DFT results

compound  space group  theory  remark  result
Mg6Rh2Pd  P-3m1, no. 164  optB88-vdW  -  mean density of states in a window of roughly ±0.4 eV centred on E_F 0.350 states/eV per atom
YRuRhSn  F-43m, no. 216  OFR2  doubtful: it includes the strain energy of another functional's geometry  formation energy -0.6 eV/atom